[r2SCAN molecular dynamics] a-InGaZnO4, initially bare, after adding HCl at 0.9 nm⁻², recoil ejection of Cl from the surface, T = 0 K, cell area A = 1.16 nm², E_recoil = 4.865 eV, outward and ⊥ surface, outermost Cl bound to 2 substrate Zn atoms, single trajectory (remark: the fragment may still share charge with the slab where its flight was stopped; a learned potential made the glass): magnetic moment within the Cl's atomic spheres (at 10.3 fs) = 0.00 μB, magnetic moment within the Cl's atomic spheres (at 22.3 fs) = 0.00 μB, magnetic moment within the Cl's atomic spheres (at 34.3 fs) = 0.00 μB, magnetic moment within the Cl's atomic spheres (at 50.8 fs) = 0.00 μB, magnetic moment within the Cl's atomic spheres (at 68.8 fs) = 0.00 μB, magnetic moment within the Cl's atomic spheres (at 89.8 fs) = 0.34 μB